bare TiN(100), reaction Co(CO)3(NO) → O* + C3CoNO3*, 1.16 nm² cell by optB88-vdW//r2SCAN+rVV10 (remark: r2SCAN+rVV10 missed its lab check on barriers; its electronic state is in doubt; other bonds change too; the adsorbed molecule has a nearly broken bond) -> Ea from the adsorbed state 0.58 eV
hydroxylated m-HfO2(-111) (2.3 terminal OH/nm², 2.3 bridging OH/nm²), reaction O-[C3H9Si]* + Ru(EtCp)2 → O-Ru(EtCp)* + [C3H9Si]EtCp (Ru(EtCp)2 = bis(ethylcyclopentadienyl)ruthenium) at a full inhibitor layer of (dimethylamino)trimethylsilane (bound by SiMe3(NMe2) + H* → SiC3H9* + C2H7N; 3.1 per nm²), slab cell with a surface area of 1.31 nm² by ωB97M-V//r2SCAN+rVV10 (remark: not checked against measurements; crowded by its periodic images; from a constrained structure, not a true saddle) -> Ea from the adsorbed state 6.16 eV